At the r2SCAN+rVV10 level, wurtzite AlN co-doped with Mg (25% of cation sites) and V (12.5% of cation sites) (zero stress, single Al30Mg12V6N48 SQS, homogeneous polarization switching via the nonpolar h-BN-like phase) (remark: not checked against measurements) shows a ΔEsw (switching barrier) of 79.2 meV per formula unit, an end-point energy difference of the switching path (final minus initial) at fixed dopant arrangement of -1.1 meV per formula unit and a spontaneous polarization Ps (half the switched charge along c) of 127.9 μC cm⁻².